Computed values

r2SCAN+rVV10 gives CsCuCl2 (P1) a formation enthalpy of -1.46 eV per atom. r²SCAN predicts that Mn₈FeH (I4/mmm, No. 139) has a formation enthalpy of 0.03 eV per atom. r²SCAN gives Hf9Re3PtSi (P63/mmc) a formation enthalpy of -0.52 eV per atom. r²SCAN predicts that Re₃GeAs₆ (R3̄m, No. 166) has a formation enthalpy of -0.13 eV per atom. r²SCAN gives Fe₃NiAs₂ (I4̄2d, No. 122) a formation enthalpy of -0.08 eV per atom. r²SCAN predicts that CaCo₄Be₂B₂ (P4̄, No. 81) has a formation enthalpy of -0.14 eV per atom. r2SCAN+U predicts that KVWCl₆ (P3, No. 143) has a formation enthalpy of -1.50 eV per atom. r²SCAN gives AgBe₂C (P3̄m1, No. 164) a formation enthalpy of 0.09 eV per atom. r²SCAN predicts that SrMnTeO₆ (P312, No. 149) has a formation enthalpy of -2.05 eV per atom. r²SCAN gives CaBeSiO₄ (P1̄, No. 2) a formation enthalpy of -3.19 eV per atom. r2SCAN+U predicts that caesium hexafluorocobaltate(IV) (Fm3̄m, No. 225) has a formation enthalpy of -2.52 eV per atom. r2SCAN+U gives Ba₂TiReO₆ (Cmcm, No. 63) a formation enthalpy of -2.92 eV per atom. HSE gives Hf₄Ta₂O₁₃ (C2, No. 5) a formation enthalpy of -3.36 eV per atom. GGA-PBE gives TmHg (Pm3̄m, No. 221) a formation enthalpy of -0.49 eV per atom. r²SCAN gives Mn3Cu3SiAs2 (P-62m) a formation enthalpy of -0.23 eV per atom. In the lab, BaSO3 (P21/m) shows a formation enthalpy of -1182.6 kJ/mol (monoclinic, 298.15 K). PBE0 gives barium sulphite (P2₁/m, No. 11) a formation enthalpy of -2.27 eV per atom. r²SCAN gives KCuFe2Se4 (P2/c) a formation enthalpy of -0.66 eV per atom. r2SCAN+U predicts that CaTi₂O₄ (Cmcm, No. 63) has a formation enthalpy of -3.28 eV per atom. GGA-PBE gives LiNbO3-type lithium osmate (R3c, No. 161) a formation enthalpy of -1.36 eV per atom. r²SCAN gives Fe₃₆B₁₁ (Pm, No. 6) a formation enthalpy of -0.13 eV per atom. r²SCAN predicts that SnGeO₃ (R3̄, No. 148) has a formation enthalpy of -1.67 eV per atom. In the lab, LaI3 (Cmcm) shows a formation enthalpy of -167.4 kcal/mol, or -1.815 eV/atom (298 K). GGA-PBEsol gives LaI3 (P63/m) a formation enthalpy of -1.54 eV per atom. GGA-PBE predicts that CsFeCrO₄ (I4̄, No. 82) has a formation enthalpy of -1.74 eV per atom. GGA-PBE predicts that C15b YMgNi₄ has a formation enthalpy of -0.40 eV per atom.